The (100) facet of C4H7N8NaO3 (#2) (top layer H, then HON) was studied in r²SCAN+rVV10, where its calculated E_g(surface) equals 3.79 eV.